Ti(OiPr)4 adsorbed on bare In0.5Ga0.5As(110), molecular adsorbate, areal density 0.51 nm⁻²
functional: HSE06-D3//r2SCAN+rVV10
remark: the same calculation in r2SCAN+rVV10 missed its lab check; the alloy is an ordered stand-in
E$_{slab}$+ads − E$_{slab}$ − E$_{ads}$,free: -2.02 eV

surface-bound Cl atom on Al-terminated Ni$_{2}$Al$_{3}$(10$\bar{1}$1)
functional: r2SCAN+rVV10//rev-vdW-DF2
remark: the same calculation in rev-vdW-DF2 missed its lab check
chemisorption or physisorption energy (negative if bound): -4.45 eV
E$_{form}$ using HCl gas and H$_{2}$ gas as references: -2.18 eV

Al(N(CH3)2)2(iPr-amd) adsorbed on Al/Cu-terminated θ-CuAl2(101), iPr-amd: N,N'-diisopropylacetamidinate
functional: rev-vdW-DF2
remark: this method missed its lab check
chemisorption or physisorption energy (negative if bound): -1.98 eV
formation energy taking Al(s), CH$_{4}$(g), NH$_{3}$(g) and H$_{2}$(g) as the reference states: 6.80 eV

atomic N adsorbed on the clean ZrN(100) surface, coverage of 0.73 nm⁻²
functional: vdW-DF2
remark: the same calculation in r2SCAN+rVV10 missed its lab check
E$_{slab}$+ads − E$_{slab}$ − E$_{ads}$,free: -5.03 eV
adsorption energy with respect to 1/2 N$_{2}$(g): 0.09 eV

SiH3(NMe2) adsorbed on zinc-blende ZnS(110), with one H2S for each top Zn, a third of them split into SH and H, coverage 0.82 per nm², intact
functional: HSE06-D3//r2SCAN+rVV10
remark: not checked against measurements; the surface is metastable, as it has a lower form; at best metastable, as a reacted form is lower in r2SCAN+rVV10
E$_{slab}$+ads − E$_{slab}$ − E$_{ads}$,free: -0.60 eV

N$_{2}$H$_{4}$ adsorbed on the Ir(111) surface with 1.2 preadsorbed EtCp ligands per nm², in-plane cell area 1.61 nm²
functional: RPBE//rev-vdW-DF2
remark: the same calculation in rev-vdW-DF2 missed its lab check on clean surfaces
chemisorption or physisorption energy (negative if bound): -0.62 eV

HBr on fluorinated tetragonal (anatase) TiO$_{2}$(001) with terminal F at 4.7 nm⁻², molecular adsorbate, areal density 0.78 nm⁻²
functional: rev-vdW-DF2//r2SCAN+rVV10
remark: not checked against measurements; the real surface's reconstruction is left out
E$_{slab}$+ads − E$_{slab}$ − E$_{ads}$,free: -0.30 eV

AlEt3 adsorbed on bare hexagonal La2O3(0001), molecular adsorbate, areal density 0.83 nm⁻²
functional: r2SCAN+rVV10
remark: not checked against measurements; counts from the monomer, though the vapour can be largely dimers
E$_{slab}$+ads − E$_{slab}$ − E$_{ads}$,free: -2.53 eV

BHF$_{2}$ adsorbed on the Rh(100) surface
functional: r2SCAN+rVV10//rev-vdW-DF2
remark: the same calculation in rev-vdW-DF2 missed its lab check; some starts fell apart, so it may be short-lived
chemisorption or physisorption energy (negative if bound): -0.14 eV
formation energy E$_{f}$ with respect to gaseous HF, BH$_{3}$ and H$_{2}$: -3.16 eV

GaEt3 adsorbed on bare β-Si3N4(0001), molecular adsorbate, areal density 0.67 nm⁻²
functional: rev-vdW-DF2//r2SCAN+rVV10
remark: not checked against measurements; partly dissociated, with a bond stretched by over 18%; the surface is metastable, as it has a lower form; at best metastable, as a reacted form is lower in r2SCAN+rVV10
E$_{slab}$+ads − E$_{slab}$ − E$_{ads}$,free: -3.23 eV

CH3 adsorbed on Al-terminated RuAl(100) precovered with 3.1 (Cp) per nm², 1.61 nm² cell
functional: optB88-vdW//rev-vdW-DF2
remark: the same calculation in rev-vdW-DF2 missed its lab check on clean surfaces
chemisorption or physisorption energy (negative if bound): -2.01 eV

AlH3(N(CH3)3) adsorbed on Mo(110) precovered with 2.3 acac per nm², 1.75 nm² cell, acac: acetylacetonate
functional: r2SCAN+rVV10//rev-vdW-DF2
remark: the same calculation in rev-vdW-DF2 missed its lab check on clean surfaces; it may split as it lands; the layer has a lower arrangement that the search missed
chemisorption or physisorption energy (negative if bound): -3.51 eV

MgCp2 adsorbed on hydroxylated rutile SnO2(110), with 4.7 terminal OH and 4.7 bridging OH per nm², molecular adsorbate, areal density 0.78 nm⁻²
functional: r2SCAN+rVV10
remark: not checked against measurements; partly dissociated, with a bond stretched by over 18%; the gap nearly closes, so it's sensitive to the cell and method; depends on the slab's thickness
E$_{slab}$+ads − E$_{slab}$ − E$_{ads}$,free: -1.03 eV

CoH(PF$_{3}$)$_{4}$ adsorbate on the CoSi(100) slab with mixed Co–Si termination and a pre-existing H adlayer of 10.2 atoms/nm², in-plane cell area 1.56 nm²
functional: r2SCAN+rVV10//rev-vdW-DF2
remark: the same calculation in rev-vdW-DF2 missed its lab check on clean surfaces; the slab's lower magnetic state isn't used
chemisorption or physisorption energy (negative if bound): -0.65 eV
adsorption energy difference from the bare surface (positive if weaker): 0.19 eV

Hf(NEtMe)4 adsorbed on hydroxylated monoclinic HfO2(-111), with 2.3 terminal OH, 2.3 bridging OH and 2.3 H2O per nm², coverage 0.76 per nm², intact
functional: RPBE-D3//r2SCAN+rVV10
remark: not checked against measurements; at best metastable, as a reacted form is lower in r2SCAN+rVV10; a bond of the surface opens
E$_{slab}$+ads − E$_{slab}$ − E$_{ads}$,free: -1.13 eV

Al(N(CH$_{3}$)$_{2}$)2Br adsorbed on the aluminum-terminated (110) face of D0₂₃-type ZrAl$_{3}$
functional: r2SCAN+rVV10//rev-vdW-DF2
remark: the same calculation in rev-vdW-DF2 missed its lab check
chemisorption or physisorption energy (negative if bound): -3.22 eV
E$_{form}$ (ref. Al(s), HBr(g), CH$_{4}$(g), NH$_{3}$(g), H$_{2}$(g)): -0.58 eV